crystal	case	functional	remark	E_seg at the TaN fracture surface vs. a bulk IrAl substitutional site (negative = bound) [eV]
Si substituting for Al at the coincidence interface of IrAl(110) with Ta-terminated WC-type TaN(0001)	1 solute per 1.14 nm², 9:16 surface unit cell match, twist angle 5.9°, TaN strain -0.4% and -4.2%	r2SCAN	not checked against measurements; an idealized interface, with no sites tried inside the TaN; the host has moments that may be an artifact; the conductor would break within itself first	1.45